Calculations on the initial uptake of bis(ethylcyclopentadienyl)ruthenium after the inhibitor benzotriazole (100 Pa; a layer with a one-molecule gap in each cell wherever it stays) on bare Ru(0001) surface versus a methylated amorphous SiO2 surface used to model SiOCH, with 2.8 Si-CH3 and 1.4 OH per nm² (partial pressure of the precursor: 10 Pa) with transition-state theory on rev-vdW-DF2//r2SCAN+rVV10 (no better than guessing on published processes) (remark: this method missed its lab check on sticking probabilities; first steps on ideal surfaces, not a film's selectivity; one patch of a glass that a learned potential made; the slab may have a lower form; this approach missed its lab check on selectivity; uptake on Ru(0001) may be too high; uptake on SiOCH may be too high) yield a log10 of the uptake rate on Ru(0001) over that on SiOCH (250 °C) of 17.8 and a log10 of the uptake rate on Ru(0001) over that on SiOCH (350 °C) of 15.0.

With PW6B95-D3(BJ)//ωB97X-D3(BJ), we obtain for the homogeneous gas-phase protolytic reaction between TiF4 and HI producing TiF3I and HF (remark: the same calculation in ωB97M-V missed its lab check on transition metals' reaction enthalpies) a reaction enthalpy at 298 K of 38.3 kJ/mol.

Calculations on Cu65Si35 in amorphous form (quenched from the liquid, stationary atoms) with r2SCAN + Kubo-Greenwood on PBEsol geometries (remark: this method missed its lab check on glasses; a learned potential made the glass) yield a residual resistivity of 118 μΩ cm.

With r2SCAN+rVV10, we obtain for a 5-layer stack of MoS2 in AbA BaB AcA CaC AcA stacking (stacking written from the bottom layer up, anion sites capitalized) (remark: not checked against measurements) a valence band maximum relative to the vacuum above (at Γ) of -5.541 eV, a share of the valence band maximum on layer 1 from the bottom of 3 %, a share of the valence band maximum on layer 2 from the bottom of 20 %, a share of the valence band maximum on layer 3 from the bottom of 40 %, a share of the valence band maximum on layer 4 from the bottom of 30 % and a share of the valence band maximum on layer 5 from the bottom of 7 %.

Calculations on a H interstitial in wurtzite BeO (charge state +1, free-carrier scattering neglected, defect concentration 1 × 10²⁰ cm⁻³) with HSE06 (partly with r2SCAN force constants) + T-matrix and Boltzmann transport (remark: the same calculation in r2SCAN missed its lab check on dopants that give free carriers; the defect's scattering is probably a little low; rough, as an atom is too loosely held to be harmonic) yield a mean phonon-defect scattering rate from the force-constant change alone (3 THz) of 7.7 ns⁻¹, a mean phonon-defect scattering rate from the force-constant change alone (4 THz) of 48 ns⁻¹, a mean phonon-defect scattering rate from the force-constant change alone (6 THz) of 250 ns⁻¹, a mean phonon-defect scattering rate from the force-constant change alone (8 THz) of 110 ns⁻¹, a mean phonon-defect scattering rate from the force-constant change alone (12 THz) of 82 ns⁻¹ and a mean phonon-defect scattering rate from the force-constant change alone (16 THz) of 120 ns⁻¹.

Calculations on the gas-phase abstraction Ni(dmap)2 + OH → Ni(CH3N(CH3)CH2CH(CH2)O)(dmap) + H2O (dmap: 1-dimethylamino-2-propoxide) with transition-state theory with Eckart tunneling on PBE0-D3(BJ)//ωB97X-D3(BJ) (remark: not checked against measurements; overstated, as the saddle lies below the reactants) yield a log10 of the rate constant in cm³ molecule⁻¹ s⁻¹ (100 °C, high-pressure limit) of -9.6, a log10 of the rate constant in cm³ molecule⁻¹ s⁻¹ (200 °C, high-pressure limit) of -10.2, a log10 of the rate constant in cm³ molecule⁻¹ s⁻¹ (300 °C, high-pressure limit) of -10.7 and a log10 of the rate constant in cm³ molecule⁻¹ s⁻¹ (400 °C, high-pressure limit) of -11.0.

Calculations on TaPbSe2 in #187 (at the r2SCAN equilibrium geometry) with HSE (remark: the lattice has imaginary phonons at 295 K in one or more functionals) yield a mean Fermi velocity of 8.57 ×10⁵ m/s.

With PBE0-D3(BJ)/SMD//B3LYP-D4, we obtain for the aqueous etch step in which acetic acid breaks the Si-O bond of the SiO2 model cluster Si(OH)3-OSi(OH)3 (3 added explicit waters, c(etchant) = 1 mol/L, along the associative path) (remark: this method missed its lab check) a Gibbs energy barrier at 25 °C (largest rise from the reactants or any minimum reached first) of 73.2 kJ/mol and a log10 of the Eyring rate per bond in s⁻¹ (25 °C, 1 mol/L of etchant) of 0.0.

Calculations on interstitial Al at the Frank partial of vacancy type in Si in #227 (Burgers vector 1/3⟨111⟩, line along ⟨110⟩, fault plane (111), core structure: 5/7 ring, with every atom fourfold, one defect per 15.4 Å of line) with HSE06 on r2SCAN geometries (remark: not checked against measurements) yield a most stable charge state (at the core, Fermi level at mid-gap) of 0.00 e, a most stable charge state (in the bulk, Fermi level at mid-gap) of 1 e, a transition level above the bulk valence band (+1/0, at the core) of 0.48 eV, a transition level above the bulk valence band (0/-1, at the core) of 0.69 eV and a transition level above the bulk valence band (+2/+1, in the bulk) of 0.22 eV.

With r²SCAN, we obtain for Sb-substituted SiGe (F-43m, Si-site dopant fraction 6.25%, dopant concentration 1.5×10²¹ cm⁻³) (long-range-ordered alloy, regularly spaced neutral dopants, constrained to the pristine r2SCAN cell, no SO coupling) (remark: not checked against measurements) a shift of the valence band edge on doping (aligned at the host's cores) of -0.079 eV, a spectral weight kept by the valence band edge of 98 %, a share of the valence band edge on Sb of 5.6 %, a shift of the conduction band edge on doping (aligned at the host's cores) of -0.105 eV, a spectral weight kept by the conduction band edge of 97 % and a share of the conduction band edge on Sb of 8.3 %.

Calculations on gaseous POCl3⁺ (doublet, cation of: phosphoryl chloride) with ωB97X-D3(BJ) yield a zero-point energy of 0.249 eV, a lowest harmonic wavenumber of 146 cm-1 and a highest harmonic wavenumber of 958 cm-1.

With RPBE-D3//r2SCAN+rVV10, we obtain for XeF2/H:4H-SiC(0001), with each top-layer Si bonded to a single H (coverage 1.02 per nm², reacted: split into Xe (unbound), HF (with H from the surface, unbound) and F (on Si), 2 Xe-F bonds opened) (remark: not checked against measurements; other products may be lower) a reactive adsorption energy from the gas (negative if exothermic) of -5.56 eV.

Calculations on the reaction O-H* + HfCl4 → O-HfCl3* + HCl at a full inhibitor layer of pivalic acid (bound by tBuCOOH + OH* → C5H9O2* + H2O; 2.8 per nm²), less one molecule per cell, on amorphous SiO2 surface with an OH density of 4.1 nm⁻² (A = 1.45 nm², P = 10 Pa) with transition-state theory on ωB97M-V//r2SCAN+rVV10 (remark: not checked against measurements; one patch of a glass that a learned potential made; the slab has a lower form; with estimated vibrations) yield a log10 of the net rate per site in s⁻¹, ignoring competing reactions (150 °C) of 4.2, a log10 of the net rate per site in s⁻¹, ignoring competing reactions (250 °C) of 4.1 and a log10 of the net rate per site in s⁻¹, ignoring competing reactions (350 °C) of 4.1.

Calculations on Si-terminated fluorite NiSi2(111) under a thin melt-quenched TiN layer (coverage 44 atoms/nm², average of 2 configurations, as-cut spacing of 0.78 Å between the top substrate layer and the next (Ni) layer, 151 Å² surface cell) with r²SCAN (remark: a learned potential made the layer) yield a mean Ni-Ti bond length between added atoms and the substrate of 2.85 Å, a mean Si-N bond length between added atoms and the substrate of 1.80 Å and a mean Si-Ti bond length between added atoms and the substrate of 2.73 Å.

With LAK on r2SCAN geometries, we obtain for a Zn atom (bonded to 4 O at 1.94 to 2.11 Å) in amorphous In-Ga-Zn-O (In:Ga:Zn = 2:1:2) (defect-free, melt-quenched sample 3) (remark: such values missed their lab check; a learned potential made the glass) a quadrupole coupling C_Q of ⁶⁷Zn of -23.0 MHz.

Calculations on the reaction CH2C(O)CHC(CH2)O* + O* → CH2C(O)CHC(CH)O* + OH* on Mo(321) with r2SCAN+rVV10//rev-vdW-DF2 (remark: the same calculation in rev-vdW-DF2 missed its lab check) yield an activation barrier from the separately adsorbed reactants of 1.30 eV.